Calculated properties

[HSE06] single Cu adatom on a freestanding 1T-PtSe2 monolayer (remark: a hybrid suits the metal reservoir poorly; not checked against measurements): E_form (neutral, fcc Cu reference) = 1.58 eV
[r2SCAN+rVV10] tetragonal ZrO2:Ce (P42/nmc, Ce at 6.25% of cations), in-plane lattice fixed to the polar phase's (001) plane at +1% biaxial strain, most stable orientation of this phase, one Zr30Ce2O64 special quasirandom structure: Born effective charge Z* of Ce (average) = 5.43 e, Born effective charge Z* of Zr (average) = 5.44 e, Born effective charge Z* of O (average) = -2.72 e
[HISS + transition-state theory with r2SCAN prefactors] interstitial H in amorphous InGaZnO4 (cooled at 270 K/ps), 168-atom sample no. 8 (remark: a learned potential made the glass; the activation energy is too high, to judge by measurements; the highest saddle's energy is only estimated): log10 D (cm²/s) at 100 °C, q = +1 = -17.7, log10 D (cm²/s) at 200 °C, q = +1 = -14.1, log10 D (cm²/s) at 300 °C, q = +1 = -11.8, log10 D (cm²/s) at 400 °C, q = +1 = -10.2
[harmonic transition-state theory on RPBE//rev-vdW-DF2] the reaction CCHCH2CHCCH2CH2CO* → CCHCH2CHCCHCH2CO* + H* on Ir(111): 200 °C forward rate constant, log10(k/s⁻¹) = 3.2, 300 °C forward rate constant, log10(k/s⁻¹) = 5.0, 400 °C forward rate constant, log10(k/s⁻¹) = 6.2, log10 of the reverse rate constant in s⁻¹ at 300 °C, per site at unit coverages = 4.0